crystal & symmetry & case & theory & remark & energy in BEEF-vdW above the mixture of its competing phases [meV per atom] \\
\hline
monoclinic strontium manganese gallium oxide SrMnGa$_2$O$_6$ & C2/c, monoclinic & compare: mixture & BEEF-vdW against the same mixture relaxed again & - & 3 \\
rhombohedral intermetallic ScMgNi$_5$ & R3m, rhombohedral & compare: mixture & BEEF-vdW against the same mixture relaxed again & - & 10 \\
tetragonal chromium boride Cr$_5$B$_4$ & P$\bar{4}$m2, tetragonal & compare: mixture & BEEF-vdW against the same mixture relaxed again & - & 30 \\
monoclinic titanium tantalum nitride Ti$_2$TaN$_2$ & C2/m, monoclinic & compare: mixture & BEEF-vdW against the same mixture relaxed again & - & 7 \\
orthorhombic Al$_3$RhY$_2$LaSi$_2$ & Amm2, orthorhombic & compare: mixture & BEEF-vdW against the same mixture & - & 19 \\
orthorhombic tantalum manganese silicide TaMnSi$_2$ & Pbam, orthorhombic & compare: mixture & BEEF-vdW against the same mixture relaxed again & - & -19 \\
trigonal AlNi$_4$PSe$_4$ & P$\bar{3}$m1, trigonal & compare: mixture & BEEF-vdW against the same mixture relaxed again & - & 56 \\
orthorhombic cobalt zinc boride CoZnB & Cmcm, orthorhombic & compare: mixture & BEEF-vdW against the same mixture relaxed again & - & 87 \\
ZrNbWN5 & Pnma & compare: mixture & BEEF-vdW against the same mixture relaxed again & - & 5 \\
monoclinic hafnium boride Hf$_5$B$_2$ & C2/m, monoclinic & compare: mixture & BEEF-vdW against the same mixture relaxed again & - & 20 \\
orthorhombic tantalum molybdenum carbide TaMo$_2$C$_2$ & Cmc2$_1$, orthorhombic & compare: mixture & BEEF-vdW against the same mixture relaxed again & - & 13 \\
triclinic BeGeW$_2$Te$_6$ & P$\bar{1}$, triclinic & compare: mixture & BEEF-vdW against the same mixture relaxed again & - & 23 \\
monoclinic GeSi$_2$Te$_5$ & P2$_1$/c, monoclinic & compare: mixture & BEEF-vdW against the same mixture relaxed again & relaxed again to an a axis 6% longer than its try's & 14 \\